1. Ta₂Pd₄Pt [No. 12]: r²SCAN B0 236 GPa
2. LaRh₂B₂ [No. 139]: r²SCAN B0 133 GPa